{"formula": "orthorhombic perovskite barium titanium oxide", "case": "+3.6% equibiaxial strain in (001), other strain components zero", "xc": "rigid-ion Morse (force field)", "remark": "doubtful", "energy relative to the unstrained cell [meV/atom]": 37.29, "mean in-plane stress, positive in tension [GPa]": 11.88}
{"formula": "ordered NbAs0.5P0.5", "sg": "Cm", "case": "-1.6% [100] uniaxial strain", "xc": "PET-OMAD-S (machine-learned potential)", "energy relative to the unstrained cell [meV/atom]": 2.087, "uniaxial stress, positive in tension [GPa]": -2.621}
{"formula": "Zr4Ti3N7", "sg": "C2/m", "case": "+2% biaxial strain parallel to (001)", "xc": "MACE-MPA-0 (machine-learned potential)", "energy relative to the unstrained cell [meV/atom]": 11.68, "mean in-plane stress, positive in tension [GPa]": 8.300}
{"formula": "ordered HfS1.5Se0.5", "sg": "P3m1", "case": "+3% biaxial strain parallel to (0001)", "xc": "PET-OMAD-S+D3(BJ) (machine-learned potential)", "energy relative to the unstrained cell [meV/atom]": 16.60, "mean in-plane stress, positive in tension [GPa]": 4.146}
{"formula": "ordered Hf0.5Zr0.25Ti0.25NBr", "case": "freestanding sheet, in-plane strain: +0.75%, biaxial", "xc": "PET-OMat-S+D3(BJ) (machine-learned potential)", "energy relative to the unstrained cell [meV/atom]": 1.499, "mean in-plane stress, positive in tension [N/m]": 1.320}
{"formula": "In4Al2N4AsP", "sg": "Cm", "case": "+3% uniaxial strain along [010]", "xc": "DFT (r2SCAN)", "energy relative to the unstrained cell [meV/atom]": 6.505, "uniaxial stress, positive in tension [GPa]": 4.082}
{"formula": "SnSi5Ge6", "sg": "P3m1", "case": "+3% equibiaxial strain in (0001), other strain components zero", "xc": "GFN1-xTB (tight binding)", "energy relative to the unstrained cell [meV/atom]": 20.26, "mean in-plane stress, positive in tension [GPa]": 4.084}
{"formula": "GdLaAg4Sn4", "sg": "P4mm", "case": "+2% biaxial strain parallel to (110)", "xc": "SevenNet-0 (machine-learned potential)", "energy relative to the unstrained cell [meV/atom]": 4.264, "mean in-plane stress, positive in tension [GPa]": 1.379}
{"formula": "lanthanum lutetium oxide", "sg": "P3m1", "case": "-1% biaxial strain parallel to (0001)", "xc": "WC", "energy relative to the unstrained cell [meV/atom]": 2.627, "mean in-plane stress, positive in tension [GPa]": -2.820}
{"formula": "Ni", "sg": "Fm-3m", "case": "+0.75% shear strain between [110] and [001]", "xc": "ADP (force field)", "energy relative to the unstrained cell [meV/atom]": 0.248, "shear stress [GPa]": 0.972}
{"formula": "MgZnSn2O6", "sg": "R3", "case": "+2.4% biaxial strain in the (0001) plane, other dimensions held", "xc": "DFT (PBEsol)", "energy relative to the unstrained cell [meV/atom]": 15.38, "mean in-plane stress, positive in tension [GPa]": 9.052}
{"formula": "Cd6SeSTe4", "sg": "P3", "case": "-2.4% [1-100] uniaxial strain", "xc": "Stillinger-Weber (force field)", "energy relative to the unstrained cell [meV/atom]": 3.492, "uniaxial stress, positive in tension [GPa]": -1.464}